Formula  Symmetry  Functional  Remark  Highest Γ-point phonon frequency [cm^-1]
Sr3SiO5  P-43m, no. 215  PBEsol  without LO-TO splitting  878